DFT results

- La4Te2SeS (P2/m), neutral La vacancy (next to 1 S, 2 Se and 3 Te), 32-atom cell, from the pure elements: PBEsol E_f 2.33 eV
- Cs3 F6 Ir1 (C2/m, no. 12), (010) surface plane, 12.8 Å thick film: optB88-vdW E_vac − E_VBM 3.49 eV
- Al1 In1 Se2 (C2/c, no. 15), (010) surface plane, 12.1 Å thick film: BLYP calculated energy band gap 0.56 eV
- Ta1 V1 W4 (P4/mmm, no. 123): HSE12+SOC N(E) within ~0.2 eV of EF 0.355 states/eV per atom
- GeSi7 (C2/m): SCAN N(E) within ~0.4 eV of EF 0.437 states/eV per atom
- Cd2 O5 U1 (C2/c, no. 15), N on the O site (N_O) (site 2 of 3), 1 out of 20: HSE06 (remark: doubtful) calculated largest spacing between adjacent energy levels near the Fermi level 2.070 eV
- MgZnGa (P-6m2), (11-20) surface, 13.0 Å film: HSE06 N(E) within ~0.2 eV of EF 0.321 states/eV per atom
- Pb4 Sn1 Te5 (Immm, no. 71), (100) surface plane, 4.5 Å thick film: r2SCAN E_vac − E_VBM 4.70 eV
- Ag2 Au4 La1 (I4/mmm, no. 139): r2SCAN atomic volume 20.2 Å³/atom
- Cu2 Ge1 Hg1 Se2 Te2 (C2, no. 5): r2SCAN a-axis length 12.91 Å, length of lattice vector b 5.997 Å, unit-cell edge length c 5.983 Å
- Al1 Nb1 Rh2 (P4/mmm, no. 123): TM N(E) within ~0.2 eV of EF 0.541 states/eV per atom, average Fermi velocity 5.742 10⁵ m/s
- Mn1 N1 Sc3 (R-3c, no. 167): PBEsol+SOC N(E) within ~0.4 eV of EF 1.131 states/eV per atom, highest spin magnetic moment among all atomic sites 3.197 Bohr magnetons, maximum on-site orbital magnetic moment (absolute value) 0.024 Bohr magnetons
- RbI3 (Pnma): DD-r2SCANH calculated largest spacing between adjacent energy levels near the Fermi level 3.442 eV, calculated HOMO-LUMO gap 3.442 eV
- B1 N2 Sc1 (C2/m, no. 12), (001) surface plane, 4.9 Å thick film: rev-vdW-DF2 work function φ 4.85 eV
- Ta2O5 (ditantalum pentoxide) (Cmmm, no. 65), Pd on the Ta site (Pd_Ta), x_Pd = 8.33%: HSE06 calculated HOMO-LUMO gap 0.211 eV, total spin magnetic moment of the cell 1 Bohr magnetons, highest spin magnetic moment among all atomic sites 0.361 Bohr magnetons
- Al2 Ga1 N6 Sc3 (Pm, no. 6), neutral N-site vacancy (V_N) (site 6 of 6), relative to the pure elements, supercell of 24 atoms: r2SCAN+SOC E_f 3.91 eV
- LaPbSbO6 (P312), (11-20) surface, 8.2 Å film: HISS (remark: doubtful: it includes the strain energy of another functional's geometry) surface energy per unit area 1.26 J/m^2
- Cd1 Hg1 S4 Zn2 (Pm, no. 6), neutral Zn-on-Cd antisite defect (Zn_Cd), relative to the pure elements, supercell of 32 atoms: r2SCAN E_f -0.41 eV
- Ca1 Cr1 La2 O6 (R-3, no. 148), W on the Cr site (W_Cr), 1 out of 4: r2SCAN (remark: doubtful: the cells may differ in a second way, such as a distortion that only some of them made, so their differences needn't come from the stated change) N(E) within ~0.4 eV of EF 0.223 states/eV per atom
- GeP (germanium monophosphide) (R3m, no. 160), two-dimensional (2D) nanosheet, 1-layer: r2SCAN+D3(BJ) ⟨dNN⟩ 2.334 Å, thickness d from the bottommost to the topmost atom 4.562 Å, a-axis length 3.610 Å
- Ta2 V1 W3 (P4/mmm, no. 123), neutral W-site vacancy (v_W) (14-fold site), periodic cell with 24 atoms: PBEsol N(E) within ~0.4 eV of EF 0.861 states/eV per atom
- S2 Se2 Sn1 V1 (Cm, no. 8), Sb on the Se site (Sb_Se) (next to 1 Sn and 2 V), 1 out of 12: r2SCAN+D3(BJ) N(E) within ~0.4 eV of EF 0.346 states/eV per atom, spin polarization near the Fermi level 60.12 %, total spin magnetic moment of the cell 8.922 Bohr magnetons, highest spin magnetic moment among all atomic sites 1.675 Bohr magnetons
- Hg1 Se2 Te1 Zn2 (P3m1, no. 156), Fe on the Zn site (Fe_Zn) (next to 4 Se), 1 out of 8: HSE06 calculated HOMO-LUMO gap 0.982 eV, total spin magnetic moment of the cell 4 Bohr magnetons, highest spin magnetic moment among all atomic sites 3.570 Bohr magnetons
- InGa3P2Sb2 (C2): PBEsol electron band mass 0.04 m_0
- Cl2 O2 Os1 (I4/mmm, no. 139): HISS magnetic moment per atom 0.22 μB/atom
- Mg1 Pt8 (I4/mmm, no. 139), Ni on the Pt site (Ni_Pt) (next to 1 Mg and 11 Pt), 1 out of 24: r2SCAN+rVV10 N(E) within ~0.4 eV of EF 0.984 states/eV per atom
- Ag3VS3Se (R3m): DD-RSH-CAM calculated largest spacing between adjacent energy levels near the Fermi level 2.452 eV, calculated HOMO-LUMO gap 2.452 eV
- Ir1 Pt4 Sc5 (P4/mmm, no. 123): vdW-DF-cx (remark: doubtful: it includes the strain energy of another functional's geometry) formation energy -1.23 eV per atom
- chalcopyrite zinc germanium diarsenide, Ta on the Zn site (Ta_Zn), 1 out of 8: WC (remark: doubtful: the moment doesn't fit the electron count, so bands are partly filled on this k-mesh) total spin magnetic moment of the cell 1.534 Bohr magnetons, highest spin magnetic moment among all atomic sites 0.838 Bohr magnetons
- Ba1 Ge1 Ir1 (P4/nmm, no. 129), (100) surface plane, 6.3 Å thick film: r2SCAN+SOC work function φ 2.38 eV
- Fe2Rh4Pt3 (C2/m): HSE06 (remark: not the ground state; doubtful) formation energy -0.28 eV per atom
- C3 Hf2 V2 (C2/m, no. 12), Zr on the Hf site (Zr_Hf), 1 out of 10: vdW-DF3-opt2 N(E) within ~0.4 eV of EF 0.424 states/eV per atom